Computed values

When MgTiPt [P3̄m1] is calculated with r²SCAN, the interband contribution to ε_2 at 3 eV is 9.1 and the interband contribution to ε_2 at 5 eV is 11.
We ran r²SCAN+rVV10 on BaAg₂SiTe₂Se₂ [C2] and found that its mean atomic volume is 28.5 Å^3/atom.
We ran r²SCAN shifted to the HSE06 gap on Ba₂DyNpO₆ [C2/m] and found that its refractive index at 589 nm in a direction 62° from the a axis is 2.00, its refractive index at 589 nm in a direction 7° from the b axis is 2.00 and its index of refraction at 589 nm for light polarized 27° from the c-axis is 2.02.
When KRuTeO6 [P312] is calculated with r²SCAN, the mean atomic volume is 15.5 Å^3/atom.
We ran r²SCAN+rVV10 on CH2N6O2 [P-1] and found that its energy separation ΔE to the next valence band is 0.00 eV.
When C10H22O2Sn [P-1] is calculated with r²SCAN+rVV10 shifted to the HSE06 gap, the threshold energy for direct absorption of 1 per micrometer is 4.74 eV, the calculated offset of the absorption onset above the band gap is 0.33 eV, the threshold energy for direct absorption of 10 per micrometer is 4.78 eV, the direct optical absorption coefficient α at λ = 589 nm is 0.00 per μm and the ideal solar cell efficiency η (thickness L = 0.5 μm, direct absorption) is 0.0 %.
When NaBiWMoO₈ [I4̄] is calculated with r²SCAN shifted to the HSE06 gap, the ordinary refractive index at 589 nm is 2.31 and the real part of the refractive index for E ∥ c at 589 nm is 2.19.
We ran r²SCAN+U+rVV10 on CoZrBr6 [C2/c] and found that its absolute value of the nuclear quadrupole coupling constant of zirconium is 0.785 MHz and its highest Zr NQR frequency is 0.222 MHz.